First-principles data

We ran HISS on an O-O dimer formed by self-trapped holes (peroxide, defect charge +2) in a-InGaZnO4 (within a few angstroms of one oxygen site at the valence band top, originally bonded to gallium at 1.79 Å and zinc at 1.90 and 2.05 Å, Fermi level at the conduction band bottom, relative to the film without the defect) (remark: a learned potential made the glass; not checked against measurements, and a related check on crystals missed; one site in one model) and found that its formation energy (charge +2) is 4.05 eV.
We ran DFT (r2SCAN) on a near-interface H_i at the GaN(0001)/pseudomorphic Al0.25Ga0.75N interface (5.2 Å into the Al0.25Ga0.75N from interface 2, the N face, (000-1), of GaN against Al0.25Ga0.75N, bonded to 1 Ga + 1 N at charge +1, bonded to 3 Ga at charge -1, Fermi level at the VBM of GaN, against H2 molecules) (remark: one site in one model; not checked against measurements) and found that its formation energy (charge +1) is -0.01 eV, its formation energy (charge 0) is 2.92 eV and its formation energy (charge -1) is 4.26 eV.
When CH3C(CH)OH_ads on ruthenium (10-15) is calculated with rev-vdW-DF2 (remark: this method missed its lab check), the formation energy (against CH4(g), H2O(g) and H2(g)) is 1.87 eV.
We ran optB88-vdW//rev-vdW-DF2 on surface-bound PtCl(CO) on PtSi (011) in the b < a < c axis setting, Si-terminated (remark: the same calculation in rev-vdW-DF2 missed its lab check) and found that its formation energy (against Pt(s), CH4(g), H2O(g), HCl(g) and H2(g)) is 0.26 eV.
We ran r2SCAN+rVV10//rev-vdW-DF2 on CH2CNCH adspecies on the Al termination of RuAl(100) (remark: the same calculation in rev-vdW-DF2 missed its lab check) and found that its formation energy (against CH4(g), NH3(g) and H2(g)) is 5.03 eV.
When interstitial molecular N2 in amorphous In-Ga-Zn-O with In:Ga:Zn of 3:2:1 (void-adjacent site where it sits as molecular N2 in charge state 0, neither N bonded to a metal, E_F at the CBM, relative to N2 gas) is calculated with HSE06 (relaxed in HSE06) (remark: a learned potential made the glass; not checked against measurements; without dispersion; one site in one model), the formation energy (charge 0) is 0.62 eV.
We ran optB88-vdW//rev-vdW-DF2 on Mo(C2H4)Cp2Cl adsorbed on Mo(110) (remark: the same calculation in rev-vdW-DF2 missed its lab check; some starts fell apart, so it may be short-lived) and found that its formation energy (against Mo(s), CH4(g), HCl(g) and H2(g)) is 7.31 eV.
We ran HISS on molecular O2 at an interstitial site in a-Ga-Zn-O (Ga:Zn atomic ratio 1:1) (site beside a cavity, triplet O2 when q = 0, no metal–O bond at either end, n-type limit with E_F at the CBM, vs. O2 gas) (remark: a learned potential made the glass; not checked against measurements, and a related check on crystals missed; without dispersion; one site in one model) and found that its formation energy (charge 0) is 1.03 eV and its formation energy (charge -1) is 0.00 eV.